Simulation summary

With DFT (PBEsol), we obtain for Co2Pt2Ni3 (#139) a compression modulus of 244 GPa. Calculations on Fe6AlSi5 (#71) with PET-OMat-S (machine-learned potential) yield a compression modulus of 231 GPa. Calculations on Ag2CuAl2 (#160) with DFT (PBEsol) yield a compression modulus of 113 GPa. Calculations on ZrSnS4 (#74) with optB88-vdW yield a compression modulus of 41 GPa. With r2SCAN meta-GGA, we obtain for Ti2Co3IrPt2 (#12) (remark: doubtful) a compression modulus of 224 GPa. Calculations on TaMo2ReSe8 (#25) with rVV10 (remark: doubtful: the cells may be in different spin or electronic states, so their differences needn't come from the stated change) yield a compression modulus of 49 GPa. Calculations on Nb2MoSiGe (Pmc21) with DFT (PBEsol) yield a compression modulus of 209 GPa. Calculations on ordered In0.25Al0.5Ga0.25As0.5Sb0.5 (#8) with DFT (PBEsol) yield a compression modulus of 57 GPa. With PET-OMat-S (machine-learned potential), we obtain for Li3AcAsP (C2/m) a compression modulus of 51 GPa. Calculations on SrMg2Au (Cmcm) with DFT (PBEsol) yield a compression modulus of 39 GPa. Calculations on HfCl2Br2 (P2/c) with r2SCAN+D3(BJ) yield a compression modulus of 12 GPa. Calculations on CaLa2ZrO6 (P21/c) with DFT (PBEsol) yield a compression modulus of 139 GPa. With MACE-MPA-0 (machine-learned potential), we obtain for Mg3Rh3In (#166) a compression modulus of 92 GPa. Calculations on Mg4LaIr2 (#136) with PET-OMat-S (machine-learned potential) yield a compression modulus of 74 GPa. Calculations on Hf4Ni4Si5Ge3 (Cm) with DFT (PBEsol) yield a compression modulus of 162 GPa. With MACE-MPA-0 (machine-learned potential), we obtain for K4ZnAsP (#160) a compression modulus of 15 GPa.